Simulation summary

r2SCAN+rVV10 predicts that CaMgAl4 (space group F-43m) has an average DOS within approximately ±0.4 eV of the Fermi level of 0.442 states/eV per atom.
rev-vdW-DF2 predicts that neutral Se_Sn in a sheet of PdSnSe4 (36-atom supercell, referenced to the pure elements) (remark: doubtful: it includes the strain energy of another functional's geometry) has an E_form of 1.30 eV.
HISS+SOC predicts that trigonal VWTaC3 (space group P3m1) has a computed energy gap of 0.00 eV.
PET-OMAD-S+D3(BJ) (machine-learned potential) gives Cs2CuAuBr6 (space group I4/mmm) (remark: without LO-TO splitting) a highest Γ-point phonon frequency of 292 cm-1.